| Compound | Symmetry | System | Functional | Remark | Result |
|---|---|---|---|---|---|
| BaBePH | P3m1, trigonal | - | vdW-DF3-opt1 | - | directionally averaged hole effective mass (harmonic mean) 3.104 m0 |
| Ta₆Mo₅Co(001) slab | Immm, orthorhombic | film 6.7 angstroms in thickness | HSE06 | - | workfunction 4.9 eV |
| GaAl5As3Sb3 | Pm | neutral As vacancy (site 2 of 3), 24-atom cell, from the pure elements | PBEsol | - | E_f 3.6 eV |
| Mg2PtPd3 | Cmmm | (010) surface, 6.1 Å film | HSE06 | - | workfunction 4.3 eV |
| Ni₃InSnSe₂ | R3̄m, rhombohedral | neutral tin vacancy defect, cell size N_atoms = 28 | PBEsol+DMFT | - | maximum long-time d-shell magnetic moment in the paramagnetic phase 0.096 μB; maximum equal-time d-shell moment 0.987 μB |
| Pd₄Ni₂Ge₂Si(010) slab | Amm2, orthorhombic | film 16.3 angstroms in thickness | PBEsol | - | surface energy 1.8 J/m^2 |
| Ca₂Zn₄Ga₃Si | P4̄m2, tetragonal | neutral calcium vacancy defect, cell size N_atoms = 30 | PBEsol | doubtful | average DOS within approximately ±0.4 eV of the Fermi level 0.338 states/eV per atom |
| L12 AgCu₃ | - | neutral antisite silver on the copper sublattice, cell size N_atoms = 32 | r²SCAN | - | 589 nm reflectivity 74.46 %; index of refraction at 589 nm 0.851; extinction coefficient k at 589 nm 3.146; index of refraction at 193 nm 1.039; extinction coefficient k at 193 nm 1.439 |